DFT results

Q: What does r²SCAN+rVV10 give for a top Y atom (originally bonded to 3 O and 3 F) carrying 1 CO on fluorinated (111)-oriented slab of bixbyite Y2O3 with 3.1 × 10¹⁴ fluorine atoms per cm² (1.94 nm² surface cell) (remark: a state may be metastable)?
A: The Bader charge of the Y atom is 2.25 e, the total Bader charge of the ligands is 0.02 e, the outward displacement of the Y atom is 0.09 Å, the length of the Y atom's shortest bond to the surface is 2.19 Å and the number of the Y atom's remaining bonds to the surface is 6.